Computed values

DFT (r2SCAN) gives SnTe2 (Fd-3m, No. 227) a volumetric mass density of 6.145 g/cm^3, a mean distance to the closest neighbouring atom of 2.966 angstrom, an a-axis length of 11.74 angstrom and a Te-site bond length averaged over the 3 nearest neighbours of 2.966 angstrom.

DFT-PBE gives In3Ga5Sb8 (Pm) (+1% uniaxial strain along [001]) a maximum distance from Ga to its first-shell neighbors of 2.763 angstrom and a mean lateral strain ε_lat of -0.207 %.